DFT results

With r2SCAN+rVV10, we obtain for orthorhombic La5Bi4S (Immm) a plasma frequency of 2.42 eV, a rms Fermi velocity of 4.93 ×10⁵ m/s, a resistivity times mean free path of 43.2 ×10⁻¹⁶ Ω m², a lowest plasma frequency of 1.95 eV, a highest plasma frequency of 2.67 eV and a resistivity times mean free path along best axis of 35.9 ×10⁻¹⁶ Ω m².
Calculations on tetragonal CaMnCuC (P4/nmm) with DFT (r2SCAN) yield a plasma frequency of 3.25 eV, a rms Fermi velocity of 4.11 ×10⁵ m/s, a resistivity times mean free path of 20.9 ×10⁻¹⁶ Ω m², a lowest plasma frequency of 1.95 eV, a highest plasma frequency of 3.74 eV and a resistivity times mean free path along best axis of 16.7 ×10⁻¹⁶ Ω m².
Calculations on hexagonal ZnGa3Al3 (P6_3/m) with DFT (r2SCAN) yield a plasma frequency of 10.18 eV, a rms Fermi velocity of 13.2 ×10⁵ m/s, a resistivity times mean free path of 6.58 ×10⁻¹⁶ Ω m², a lowest plasma frequency of 10.13 eV, a highest plasma frequency of 10.26 eV and a resistivity times mean free path along best axis of 6.42 ×10⁻¹⁶ Ω m².
Calculations on rhombohedral YbPuRu2 (R-3m) with DFT (r2SCAN) yield a plasma frequency of 3.75 eV, a rms Fermi velocity of 3.02 ×10⁵ m/s, a resistivity times mean free path of 13.4 ×10⁻¹⁶ Ω m², a lowest plasma frequency of 3.62 eV, a highest plasma frequency of 4.01 eV and a resistivity times mean free path along best axis of 10.8 ×10⁻¹⁶ Ω m².
With DFT (r2SCAN), we obtain for monoclinic BiSc6Se3 (P2_1/m) a plasma frequency of 1.69 eV, a rms Fermi velocity of 1.96 ×10⁵ m/s, a resistivity times mean free path of 37.0 ×10⁻¹⁶ Ω m², a lowest plasma frequency of 1.38 eV, a highest plasma frequency of 2.11 eV and a resistivity times mean free path along best axis of 25.7 ×10⁻¹⁶ Ω m².
Calculations on Mg8RhSn2 (Immm) with DFT (r2SCAN) yield a plasma frequency of 3.95 eV, a rms Fermi velocity of 6.21 ×10⁵ m/s, a resistivity times mean free path of 21.6 ×10⁻¹⁶ Ω m², a lowest plasma frequency of 3.60 eV, a highest plasma frequency of 4.52 eV and a resistivity times mean free path along best axis of 17.4 ×10⁻¹⁶ Ω m².
Calculations on tetragonal LaGa6 (P4/nbm) with DFT (r2SCAN) yield a plasma frequency of 3.99 eV, a rms Fermi velocity of 8.89 ×10⁵ m/s, a resistivity times mean free path of 29.6 ×10⁻¹⁶ Ω m², a lowest plasma frequency of 2.81 eV, a highest plasma frequency of 4.46 eV and a resistivity times mean free path along best axis of 24.6 ×10⁻¹⁶ Ω m².
Calculations on DyMgIn (P-62m) with DFT (r2SCAN) yield a plasma frequency of 1.78 eV, a rms Fermi velocity of 4.87 ×10⁵ m/s, a resistivity times mean free path of 78.5 ×10⁻¹⁶ Ω m², a lowest plasma frequency of 1.40 eV, a highest plasma frequency of 2.35 eV and a resistivity times mean free path along best axis of 46.5 ×10⁻¹⁶ Ω m².
With DFT (r2SCAN), we obtain for CaIr2Ga5 (Immm) a plasma frequency of 4.44 eV, a rms Fermi velocity of 6.18 ×10⁵ m/s, a resistivity times mean free path of 16.1 ×10⁻¹⁶ Ω m², a lowest plasma frequency of 3.88 eV, a highest plasma frequency of 5.37 eV and a resistivity times mean free path along best axis of 11.0 ×10⁻¹⁶ Ω m².
Calculations on La5Cu2Ag (I4/mcm) with DFT (r2SCAN) yield a plasma frequency of 1.86 eV, a rms Fermi velocity of 1.92 ×10⁵ m/s, a resistivity times mean free path of 30.0 ×10⁻¹⁶ Ω m², a lowest plasma frequency of 1.77 eV, a highest plasma frequency of 1.90 eV and a resistivity times mean free path along best axis of 29.1 ×10⁻¹⁶ Ω m².
With DFT (r2SCAN), we obtain for orthorhombic Nd2Co2SiC (Immm) a plasma frequency of 1.80 eV, a rms Fermi velocity of 2.64 ×10⁵ m/s, a resistivity times mean free path of 44.2 ×10⁻¹⁶ Ω m², a lowest plasma frequency of 1.37 eV, a highest plasma frequency of 2.36 eV and a resistivity times mean free path along best axis of 32.1 ×10⁻¹⁶ Ω m².
With DFT (r2SCAN), we obtain for InSn2S3 (Immm) a plasma frequency of 3.27 eV, a rms Fermi velocity of 6.76 ×10⁵ m/s, a resistivity times mean free path of 32.2 ×10⁻¹⁶ Ω m², a lowest plasma frequency of 2.98 eV, a highest plasma frequency of 3.68 eV and a resistivity times mean free path along best axis of 24.4 ×10⁻¹⁶ Ω m².